Simulation summary

We ran r2SCAN meta-GGA on Au diffusion along the Si-terminated 3C-SiC(111)/Cu(111) coincidence interface (13:9 lattice match, 13.9° rotation, strains of -1.4% and -1.4% in SiC) (remark: this method missed its lab check; an idealized interface) and found that its E(substitutional Au) − E(most stable Au state there) is 0.00 eV and its energy difference between the substitutional Au–vacancy pair on Cu sites and the most stable state of Au there is 0.90 eV.